Computed values

Q: What does ωB97X-D3(BJ) give for the product complex of the gas-phase reaction Si(CH3)3(NHSi(CH3)3) + HOSiH2OSiH2OH → Si(CH3)3(OSiH2OSiH2OH) + Si(CH3)3(NH2) (singlet; second reactant: a molecular model of a pair of neighbouring silanols; surface modeled: silica)?
A: The relative entropy at 298 K and 1 bar (vs. separated reactants) is -190.3 J/(mol K) and the overall charge on the first reactant's atoms by Hirshfeld (stockholder) partitioning is 0.22 e.

Q: What does ωB97X-D3(BJ) give for the reactant complex of the gas-phase reaction MoO2Br2 + SiH(NH2)3 → MoH(O)2Br + SiBr(NH2)3 (singlet; second reactant: a molecular model of a hydride on nitride; surface modeled: silicon nitride)?
A: The relative entropy at 298 K and 1 bar (vs. separated reactants) is -180.6 J/(mol K), the Mo···N separation in the additional bonding contact between the reactants is 2.26 Å, the Mo–N Mayer BO (additional inter-reactant bond) is 0.49 and the overall charge on the first reactant's atoms by Hirshfeld (stockholder) partitioning is -0.24 e.

Task: estimate the ωB97X-D3(BJ) result for the initial complex of RhF₆ with AlH₃ on the gas-phase ligand-exchange pathway to RhHF₅ + AlH₂F (quartet).
Answer: relative entropy at 298 K and 1 bar (vs. separated reactants) -113.5 J/(mol K), F···Al separation in the additional bonding contact between the reactants 1.78 Å, F–Al Mayer BO (additional inter-reactant bond) 0.71, overall charge on the first reactant's atoms by Hirshfeld (stockholder) partitioning -0.52 e and net spin population (α − β) on the first reactant moiety 1.05

Task: estimate the ωB97X-D3(BJ) result for the product complex for the gas-phase ligand-exchange reaction TaCl₅ + Al(CH₃)₃ → Ta(CH₃)Cl₄ + Al(CH₃)₂Cl (singlet).
Answer: relative entropy at 298 K and 1 bar (vs. separated reactants) -166.7 J/(mol K), Cl···Al separation in the additional bonding contact between the reactants 2.30 Å, Cl–Al Mayer BO (additional inter-reactant bond) 0.59 and overall charge on the first reactant's atoms by Hirshfeld (stockholder) partitioning 0.04 e

Task: estimate the ωB97X-D3(BJ) result for the product complex of the gas-phase protolysis Ir(EtCp)(chd) + HI → Ir(chd)I + EtCpH (singlet; EtCpH: 1-ethylcyclopentadiene, chd: 1,3-cyclohexadiene).
Answer: relative entropy at 298 K and 1 bar (vs. separated reactants) -164.7 J/(mol K) and overall charge on the first reactant's atoms by Hirshfeld (stockholder) partitioning 0.19 e

Task: estimate the ωB97X-D3(BJ) result for the pre-reactive complex for the oxidative addition reaction PtCl₂(CO)₂ + CH₃CH₂I → Pt(C₂H₅)Cl₂I(CO)₂ in the gas phase (singlet).
Answer: relative entropy at 298 K and 1 bar (vs. separated reactants) -151.0 J/(mol K) and overall charge on the first reactant's atoms by Hirshfeld (stockholder) partitioning 0.00 e

Task: estimate the ωB97X-D3(BJ) (ωB97X-V for some structures) result for the pre-reactive complex for the oxidative addition reaction Ni(CO)₃ + CH₃CH₂I → Ni(C₂H₅)I(CO)₃ in the gas phase (singlet).
Answer: relative entropy at 298 K and 1 bar (vs. separated reactants) -147.7 J/(mol K)

Q: What does ωB97X-D3(BJ) give for an intermediate of the gas-phase reaction HN(CH3)2 + Si(OH)3(Si(OH)3) → SiH(OH)3 + Si(OH)3(N(CH3)2) (singlet, whose only reacting bonds are the old H-N and the new Si-N; second reactant: a molecular model of an oxygen vacancy, which is an Si-Si bond; surface modeled: silica)?
A: The relative entropy at 298 K and 1 bar (vs. separated reactants) is -181.9 J/(mol K) and the overall charge on the first reactant's atoms by Hirshfeld (stockholder) partitioning is 0.30 e.

Q: What does ωB97X-D3(BJ) give for the product complex for the gas-phase ligand-exchange reaction MoOF₄ + Si₂H₆ → MoH(O)F₃ + SiH₃SiH₂F (singlet)?
A: The relative entropy at 298 K and 1 bar (vs. separated reactants) is -135.6 J/(mol K) and the overall charge on the first reactant's atoms by Hirshfeld (stockholder) partitioning is -0.13 e.

Task: estimate the ωB97X-D3(BJ) result for the initial complex of PtCl₂(CO)₂ with AlI₃ on the gas-phase ligand-exchange pathway to PtClI(CO)₂ + AlClI₂ (singlet).
Answer: relative entropy at 298 K and 1 bar (vs. separated reactants) -171.9 J/(mol K) and overall charge on the first reactant's atoms by Hirshfeld (stockholder) partitioning 0.31 e

Q: What does ωB97X-D3(BJ) give for the product complex of the gas-phase ligand exchange WF6 + Al(CH3)3 → W(CH3)F5 + Al(CH3)2F (singlet)?
A: The relative entropy at 298 K and 1 bar (vs. separated reactants) is -175.2 J/(mol K), the F···Al separation in the additional bonding contact between the reactants is 1.84 Å, the F–Al Mayer BO (additional inter-reactant bond) is 0.53 and the overall charge on the first reactant's atoms by Hirshfeld (stockholder) partitioning is -0.12 e.

Q: What does ωB97X-D3(BJ) give for the reactant complex of the gas-phase protolysis NiCl2 + HCOOH → Ni(HCOO)Cl + HCl (triplet)?
A: The relative entropy at 298 K and 1 bar (vs. separated reactants) is -136.2 J/(mol K), the overall charge on the first reactant's atoms by Hirshfeld (stockholder) partitioning is -0.15 e and the net spin population (α − β) on the first reactant moiety is 1.94.

Q: What does ωB97X-D3(BJ) give for the encounter complex of ScCl₃ and SiF₂ preceding the gas-phase insertion that yields Sc(SiClF₂)Cl₂ (singlet)?
A: The relative entropy at 298 K and 1 bar (vs. separated reactants) is -153.0 J/(mol K), the Sc···F separation in the additional bonding contact between the reactants is 2.05 Å, the Sc–F Mayer BO (additional inter-reactant bond) is 0.36 and the overall charge on the first reactant's atoms by Hirshfeld (stockholder) partitioning is -0.02 e.

Task: estimate the ωB97X-D3(BJ) result for the product complex of the gas-phase reaction Al(CH3)3 + Si(OH)3(Si(OH)3) → Al(Si(OH)3)(CH3)2 + Si(OH)3(CH3) (singlet; second reactant: a molecular model of an oxygen vacancy, which is an Si-Si bond; surface modeled: silica).
Answer: relative entropy at 298 K and 1 bar (vs. separated reactants) -198.3 J/(mol K), Al···O separation in the additional bonding contact between the reactants 1.96 Å, Al–O Mayer BO (additional inter-reactant bond) 0.53 and overall charge on the first reactant's atoms by Hirshfeld (stockholder) partitioning -0.10 e

Task: estimate the ωB97X-D3(BJ) result for the reactant-side complex along the gas-phase reaction path from MoOCl₄ + Si(OOH)(OSiH₃)₃ to MoO(OOSi(OSiH₃)₃)Cl₃ + HCl (singlet; second reactant: a molecular model of a hydroperoxide; surface modeled: silica).
Answer: relative entropy at 298 K and 1 bar (vs. separated reactants) -184.8 J/(mol K) and overall charge on the first reactant's atoms by Hirshfeld (stockholder) partitioning -0.04 e

Q: What does ωB97X-D3(BJ) give for the initial complex of SiCl₄ with Al(C₂H₅)₃ on the gas-phase ligand-exchange pathway to SiCl₃CH₂CH₃ + Al(C₂H₅)₂Cl (singlet)?
A: The relative entropy at 298 K and 1 bar (vs. separated reactants) is -157.0 J/(mol K) and the overall charge on the first reactant's atoms by Hirshfeld (stockholder) partitioning is 0.21 e.

Task: estimate the ωB97X-D3(BJ) result for the gas-phase complex formed between MoOCl₄ and cyclic OSiH₂OSiH₂OSiH₂OSiH₂ before they react to yield MoO(OSiH₂OSiH₂OSiH₂OSiH₂Cl)Cl₃ (singlet; second reactant: a molecular model of a siloxane ring of four Si; surface modeled: silica).
Answer: relative entropy at 298 K and 1 bar (vs. separated reactants) -189.6 J/(mol K) and overall charge on the first reactant's atoms by Hirshfeld (stockholder) partitioning 0.10 e

Task: estimate the ωB97X-D3(BJ) result for the post-reactive complex in the gas-phase abstraction reaction of RhCl₃ with SiH₃ to give RhCl₂ and SiH₃Cl (doublet) (remark: a ground state's spin is unsure).
Answer: relative entropy at 298 K and 1 bar (vs. separated reactants) -152.6 J/(mol K)

Task: estimate the ωB97X-D3(BJ) result for the reactant complex of the gas-phase reaction Ru(EtCp)(dmpd) + Si(OH)4 → Ru(OSi(OH)3)(dmpd) + EtCpH (singlet; second reactant: a molecular model of a silanol, in a model with no Si-H; surface modeled: silica; EtCpH: 1-ethylcyclopentadiene, dmpd: 2,4-dimethylpentadienyl).
Answer: relative entropy at 298 K and 1 bar (vs. separated reactants) -173.0 J/(mol K) and overall charge on the first reactant's atoms by Hirshfeld (stockholder) partitioning 0.07 e

Q: What does ωB97X-D3(BJ) give for the product complex for the gas-phase ligand-exchange reaction MoO₂I₂ + Zn(C₂H₅)₂ → MoO₂(C₂H₅)I + Zn(C₂H₅)I (singlet)?
A: The relative entropy at 298 K and 1 bar (vs. separated reactants) is -171.8 J/(mol K) and the overall charge on the first reactant's atoms by Hirshfeld (stockholder) partitioning is -0.18 e.

Task: estimate the ωB97X-D3(BJ) result for the product complex of the gas-phase reaction Si(OCH3)3(CH2CH2CH3) + B(OH)(OSiH3)2 → Si(OCH3)2(CH2CH2CH3)(OB(OSiH3)2) + CH3OH (singlet; second reactant: a molecular model of boron's hydroxyl; surface modeled: silica).
Answer: relative entropy at 298 K and 1 bar (vs. separated reactants) -173.4 J/(mol K), O···B separation in the additional bonding contact between the reactants 2.65 Å, O–B Mayer BO (additional inter-reactant bond) 0.12 and overall charge on the first reactant's atoms by Hirshfeld (stockholder) partitioning 0.13 e

Task: estimate the ωB97X-D3(BJ) result for the product complex for the gas-phase ligand-exchange reaction InF₃ + SiH₂Cl₂ → InClF₂ + SiH₂ClF (singlet).
Answer: relative entropy at 298 K and 1 bar (vs. separated reactants) -151.5 J/(mol K), In···Cl separation in the additional bonding contact between the reactants 2.48 Å, In–Cl Mayer BO (additional inter-reactant bond) 0.50, F···Si separation in the additional bonding contact between the reactants 1.99 Å, F–Si Mayer BO (additional inter-reactant bond) 0.45 and overall charge on the first reactant's atoms by Hirshfeld (stockholder) partitioning -0.06 e

Q: What does ωB97X-D3(BJ) give for a ligand-exchange intermediate for TaBr₅(g) + AlH₃(g) → TaHBr₄(g) + AlH₂Br(g) (singlet, with both the old and the new bonds)?
A: The relative entropy at 298 K and 1 bar (vs. separated reactants) is -146.6 J/(mol K), the Ta···Al separation in the additional bonding contact between the reactants is 3.10 Å, the Ta–Al Mayer BO (additional inter-reactant bond) is 0.20 and the overall charge on the first reactant's atoms by Hirshfeld (stockholder) partitioning is 0.09 e.

Task: estimate the ωB97X-D3(BJ) result for an intermediate of the gas-phase ligand exchange IrF6 + SiH(CH3)3 → IrHF5 + SiF(CH3)3 (quartet, whose only reacting bonds are the old Ir-F and the new Si-F).
Answer: relative entropy at 298 K and 1 bar (vs. separated reactants) -85.4 J/(mol K), overall charge on the first reactant's atoms by Hirshfeld (stockholder) partitioning -0.35 e and net spin population (α − β) on the first reactant moiety 2.00